Calculated properties

[PBEsol on HSE06 geometries] zircon (ZrSiO₄), substitutional aluminum on the silicon site paired with substitutional aluminum on the silicon site, charge -1, spin 1/2, about Cs symmetry, nucleus: Zr with 8 O at 2.11 to 2.34 Å, 2.34 Å from the atom with the most spin (remark: this charge is never the stable one): C_Q(⁹¹Zr) = -13.9 MHz, spin-up minus spin-down electron count in the atom's Voronoi cell = -0.008 electrons
[RPBE ΔSCF on r2SCAN+rVV10 geometries] bare TiN(100), surface Ti atom (bonded to H and 5 N; level with the adsorbate-free surface's top heavy atom) beside the adsorbed product of the step H2O → OH* + H* (H2O dissociates at a bond to H), coverage 0.86 per nm² (remark: its lab check passed, but had no case like this; its calibration, in a metal, may not carry over; the product may have lower forms): Ti 2p3/2 binding energy (referenced to the Fermi level, calibrated to one measured line) = 454.91 eV
[r2SCAN on r2SCAN+rVV10 geometries] bare Ir(111) slab, Co atom (in C11H10Co2O5; bonded to 4 C and Co, and to Ir of the surface) of the adsorbed product of the step CCTBA → CO* + C11H10Co2O5* (CCTBA dissociates at its Co-C bond), adsorbed at a surface density of 0.98 × 10¹⁴ per cm² (remark: the product may have lower forms): atoms-in-molecules (AIM) charge on Co in the ground state = 0.53 e, Bader charge on Co in the core-hole state, including the charge of the hole = 0.39 e, adsorbate Bader electron gain in the core-hole state (overstates charge transfer) = 0.97
[r2SCAN with semicore states] amorphous-phase In₂O₃, O atom (bonded to 4 In at 2.09 to 2.27 Å) (the higher in coupling of 2 such), non-defective cell, melt-quench realization 7 (remark: such values missed their lab check; a learned potential made the glass): electric quadrupole coupling constant C_Q of the O-17 nucleus = 4.29 MHz
[binary-encounter-Bethe (BEB) theory on Hartree-Fock orbitals with an ωB97M-V threshold] gaseous Zn(OH)(iPr-amd), name: (N,N'-diisopropylacetamidinato)(hydroxo)zinc (remark: this method missed its lab check): maximum of the total ionization cross section σ_ion(E) for electron collisions = 27.7 Å²
[r2SCAN ΔSCF on r2SCAN+rVV10 geometries] fluorinated m-HfO₂(1̄11) at a coverage of 18.3 F atoms nm⁻², F atom (bonded to C, and to Hf of the surface) of intact adsorbed CHF3, adsorbed at a surface density of 0.76 × 10¹⁴ per cm² (remark: its lab check passed, but had no case like this; the surface is metastable, as it has a lower form): F 1s binding energy (referenced to the vacuum level of the adsorbate-free surface, calibrated to one measured line) = 694.18 eV
[r²SCAN] interstitial H near the HfO₂/In-terminated InAs(001) interface, 2.1 Å into the InAs from interface 1, the upper cation-terminated (001) face of InAs against HfO2, bonded to 1 As at charge +1, bonded to 1 In at charge -1, Fermi level at the VBM of InAs, against H2 molecules (remark: one site in one model; not checked against measurements): formation energy of the defect with charge q = +1 = 0.19 eV, formation energy of the defect with charge q = 0 = 1.06 eV, formation energy of the defect with charge q = -1 = 1.72 eV
[LAK on r2SCAN geometries] amorphous ternary oxide containing indium and zinc in a mole ratio of 5 to 1, In atom (neighbours O at 2.17, 2.17, 2.17, 2.18, 2.20 and 2.23 Å; nearest metal In at 3.06 Å; 3.67 Å from the defect) at an O vacancy (charge +2; the missing O was bonded to 3 In; nearest metals In at 2.3 Å, In at 2.5 Å, In at 3.0 Å, In at 3.6 Å and In at 3.7 Å) (remark: such values missed their lab check, which had only other elements; a learned potential made the glass; includes a lasting rearrangement of the glass): ¹¹⁵In quadrupole coupling C_Q (eQV_zz/h) = 138 MHz, EFG tensor asymmetry = 0.68